rev-vdW-DF2 predicts that a (001)-oriented film of AgIrMoW (roughly 10 angstroms thick, using the ordered phase's crystallographic axes) has a mean density of states in a window of roughly ±0.2 eV centred on EF of 1.005 states/eV per atom.
DFT (r2SCAN) predicts that Ga2YLaO6 in R32 has a V/N of 11.4 Å³ per atom.